TlKF4 (space group I41/amd) was studied in r²SCAN, where its formation energy per atom equals -2.35 eV atom⁻¹.
Within r²SCAN, RbLiN6 (space group I4/mcm) is found to have a volume of 16.8 Å^3/atom.
Within r2SCAN+rVV10, TaHfSi3Cl (space group Cmcm) is found to have a formation energy per atom of -0.63 eV atom⁻¹.
Within r2SCAN+U, Cr2MoO6 (space group P42/mnm) is found to have a largest local moment of 2.36 μB, a saturation magnetic polarisation J_s of 0.00 T and an energy by which FM order is favored over the best competing order of -9 meV per magnetic atom.
Ag3SbS4 (space group Cc) was studied in r²SCAN, where its volume equals 23.0 Å^3/atom.
LiBr3 (space group C2/m) was studied in DD-r2SCANH with spin-orbit coupling, where its DD-r²SCANH direct–fundamental gap difference E_g,dir − E_g equals 0.11 eV.
U4BC3 (space group C2/m) was studied in r²SCAN, where its net magnetic moment μ equals 0.00 μB/atom.
TaTiS4 (space group P312) was studied in r2SCAN+rVV10, where its net magnetic moment μ equals 0.00 μB/atom.